Computed values

Ag2 F6 Ga1 Li1 [Fm-3m] | MS2 | calculated band gap: 2.10 eV
Ga1 N4 Sc1 Y2 [Pmmm] | r2SCAN meta-GGA | lowest optical phonon at the zone centre (negative if imaginary): -233.3 cm⁻¹
In1 O2 Pd1 [R-3m] | r2SCAN meta-GGA | formation energy: -1.15 eV per atom
In6 Ir1 [P4/mmm], under an applied pressure of 3 GPa | DFT (PBEsol) | volume: 22.6 Å³ per atom
Fr2AuCl5 [P4/mmm] | r2SCAN meta-GGA (remark: doubtful: it relaxed to a cell whose proportions differ from the given one's by over 8%; without LO-TO splitting) | highest zone-center phonon frequency: 321 cm⁻¹
V1 Zn1 [P21/m] | PET-MAD-S 1.6 (machine-learned potential) | formation energy: -0.07 eV per atom
Pb6 S1 Te5 [P-3m1] | DFT (PBEsol) | lowest optical phonon at the zone centre (negative if imaginary): 26.30 cm⁻¹
As2 Be1 In2 P2 Sn1 [C2], under an applied pressure of 2 GPa | DFT (PBEsol) | lowest optical phonon at the zone centre (negative if imaginary): 64.97 cm⁻¹
C1 Ge1 Si8 [R3m] | r²SCAN+SOC | formation energy: 0.20 eV per atom
Cs2PdPt2Se4 [Fmmm] | MACE-MPA-0 (machine-learned potential) | bulk modulus: 18 GPa
ScZr4In [Cmmm] | DFT-LDA | calculated band gap: 0.00 eV
Au5 F8 La1 [I-4m2] | DFT (PBEsol) | mean electron effective mass: 0.63 electron masses
Al8As5Sb3 [R3m] | DFT (PBEsol) | transverse speed of sound in a polycrystal: 2.954 km/s | elastic Debye temperature: 334.2 K
P2 Rb4 Zn1 [R-3m] | HISS | mean electron effective mass: 0.29 electron masses
Mg1 O8 Zn7 [P3m1] | r2SCAN meta-GGA | mean electronic relative permittivity: 4.052 | long-wavelength refractive index (mean over directions): 2.013
L12 TaCo3 [Pm-3m], (001) in-plane biaxial strain of +0.75% | rev-vdW-DF2 | density of states within about 0.2 eV of the Fermi level: 0.936 states/eV per atom | mean Fermi velocity: 2.570 10⁵ m/s | energy relative to the unstrained cell: 1.678 meV/atom | mean in-plane stress, positive in tension: 2.912 GPa